Calculated properties

r2SCAN on r2SCAN+rVV10 geometries predicts that a vacuum-separated HfO₂ (111) slab containing 6 cation planes and constructed from the non-centrosymmetric orthorhombic structure (space group Pca2_1) (polar axis c, 1×2 cell, with 2 × (OH⁻ added on the positive face and H⁺ added on the negative face), doped with 2 Y for Hf and 1 O vacancy per 90 Å² cell, dopants in the middle layers) (remark: not checked against measurements) has a solution energy E_sol with respect to C-type Y₂O₃ and monoclinic HfO₂ of 0.616 eV per Y. r2SCAN+rVV10 gives a free-standing (-111) film of 6 cation layers cut from monoclinic (P21/c) Hf0.5Zr0.5O2 (Hf and Zr in alternate planes, 2×1 cell, bare, doped with 2 Y for Hf and 1 O vacancy per 88 Å² cell, dopants in the second cation layer) (remark: not checked against measurements; includes a move of the O vacancy to the surface) a solution energy E_sol with respect to C-type Y₂O₃ and monoclinic HfO₂ of 0.454 eV per Y and an E_vac offset change vs. undoped film (dopant-side face − far face) of -0.32 eV. one-shot HSE06 on r2SCAN+rVV10 orbitals and geometries predicts that free-standing wz-AlN(0001) (bulk space group P6_3mc, thickness of 7 cation layers) (2×2 cell, with 3 × (OH⁻ added on the positive face and H⁺ added on the negative face), doped with 1 Y for Al per 33 Å² cell, dopants in the middle layers) (remark: not checked against measurements) has a solution energy (taking up rock-salt YN and giving off wurtzite AlN) of 2.606 eV per Y. one-shot HSE06 on r2SCAN+rVV10 orbitals and geometries predicts that a freestanding (111)-oriented cubic fluorite CeO₂ (Fm-3m) film 6 cation layers thick (1×2 cell, bare, doped with 2 Y for Ce and 1 O vacancy per 102 Å² cell, dopants in the outermost cation layer) (remark: not checked against measurements) has a solution energy (taking up bixbyite Y2O3 and giving off fluorite CeO2) of 0.273 eV per Y. r2SCAN+rVV10 predicts that free-standing wz-GaN(10-10) (bulk space group P6_3mc, thickness of 6 cation layers) (2×1 cell, bare, doped with 1 Y for Ga per 33 Å² cell, dopants in the second cation layer) (remark: not checked against measurements) has a solution energy (taking up rock-salt YN and giving off wurtzite GaN) of 1.250 eV per Y and an E_vac offset change vs. undoped film (dopant-side face − far face) of -0.56 eV.